Simulation summary

## monoclinic Hf1 O8 Si1 Zr2 (space group C2/m, No. 12)
SevenNet-0+D3(BJ) (machine-learned potential) results
G_Hill: 88.24 GPa
polycrystalline Young's modulus (Hill): 231.5 GPa
ν_H: 0.312
polycrystalline longitudinal sound velocity: 7.229 km/s
transverse acoustic velocity v_T in polycrystalline form: 3.781 km/s
Debye temperature from elastic constants: 556.4 K